Calculated properties

CeU2O6 (P-3m1), species: O2; r2SCAN+U; energy to give off O2 8.08 eV per molecule; mass that the first step gives off as O2 1.0 %
Al3Ni2Tm (P6/mmm, no. 191); DFT-PBE (remark: 4f moments left out); net magnetic moment 0.00 μB/atom
TaMn (No. 221); DFT-r2SCAN; density 13.87 g/cm³; energy above competing phases -50 meV/atom; cohesive energy 5.72 eV/atom; states at Fermi level 0.22 per eV per atom
CaAl$_2$O(BO$_3$)$_2$ (No. 167); DD-r2SCANH; calculated band gap 9.09 eV
Sr$_4$PbO$_5$ (No. 12); r2SCAN+rVV10; formation energy -2.67 eV/atom
Cs$_2$CoBr$_4$ (No. 62); r2SCAN+U+rVV10; spin polarisation of a current along its best direction 0.0 %; largest altermagnetic splitting 0.00 eV; mean altermagnetic splitting 0.000 eV; lead of the best altermagnetic order over the best other -1.1 meV per magnetic atom
KVF$_3$ (No. 2); DFT-PBE; calculated least direct gap 1.19 eV
SrFe$_5$NbO$_{11}$ (No. 186); r2SCAN+U; net magnetic moment 0.00 μB/atom